Task: estimate the r²SCAN result for an Al<sub>Ag</sub><sup>0</sup> center in tetragonal BaAgAlGe<sub>2</sub> (space group I-4m2) (25-atom host supercell, chemical potentials taken from the elemental phases).
Answer: ΔE<sub>f</sub> 0.2 eV

Task: estimate the r²SCAN+rVV10 result for a Sr<sub>Ba</sub><sup>0</sup> center in monoclinic Ba<sub>2</sub>SrB<sub>2</sub>O<sub>6</sub> (space group C2/m) (33-atom host supercell, chemical potentials taken from the elemental phases).
Answer: ΔE<sub>f</sub> 0.2 eV

Q: What does optB88-vdW give for a v<sub>Nb</sub><sup>0</sup> center (site 3 of 3) in trigonal Nb<sub>3</sub>V<sub>2</sub>CN<sub>4</sub> (space group P3m1) (40-atom host supercell, chemical potentials taken from the elemental phases) (remark: doubtful: it includes the strain energy of another functional's geometry)?
A: The ΔE<sub>f</sub> is 3.5 eV.

Task: estimate the PET-OMAD-S (machine-learned potential) result for a V<sub>Ge</sub><sup>0</sup> center (site 4 of 8) in monoclinic Ti<sub>2</sub>PtNiGe<sub>2</sub> (space group Pm) (48-atom host supercell, chemical potentials taken from the elemental phases).
Answer: ΔE<sub>f</sub> 3.8 eV

Q: What does r²SCAN give for a V<sub>Bi</sub><sup>0</sup> center in tetragonal YAuBi<sub>2</sub> (space group P4/mmm) (32-atom host supercell, chemical potentials taken from the elemental phases)?
A: The ΔE<sub>f</sub> is -0.1 eV.

Q: What does GGA-PBEsol give for a Sb<sub>Cu</sub><sup>0</sup> center in rhombohedral Cs<sub>5</sub>CuSb<sub>2</sub> (space group R-3m) (32-atom host supercell, chemical potentials taken from the elemental phases)?
A: The ΔE<sub>f</sub> is -0.4 eV.

Q: What does TM give for a neutral Cu interstitial in Mo2SSeTe2 (space group Pm) (36-atom cell, from the pure elements) (remark: doubtful: it includes the strain energy of another functional's geometry)?
A: The ΔE<sub>f</sub> is 1.3 eV.

Q: What does PET-MAD-S 1.6 (machine-learned potential) give for a V<sub>Nb</sub><sup>0</sup> center in orthorhombic NbPtPd<sub>4</sub> (space group Cmmm) (36-atom host supercell, chemical potentials taken from the elemental phases)?
A: The ΔE<sub>f</sub> is 2.9 eV.